Calculated properties

LDA predicts that IrAgCd$_{4}$Al$_{2}$ in R3m (at 20 GPa) has a density of states within about 0.2 eV of the Fermi level of 0.254 states/eV per atom.
PBE gives TiSi$_{2}$O$_{6}$ in C222 (at 12 GPa) a longest distance from O to its first shell of neighbours of 1.778 Å and a change in volume of -10.13 %.
PBEsol predicts that α-quartz silica (remark: doubtful) has a hole mass (harmonic mean over directions) of 3.293 m_e.
PBEsol gives CaIn$_{2}$P$_{2}$ in P6$_{3}$/mmc (in the unit cell of SrIn$_{2}$P$_{2}$) (remark: without LO-TO splitting) a top optical phonon of 273 cm-1.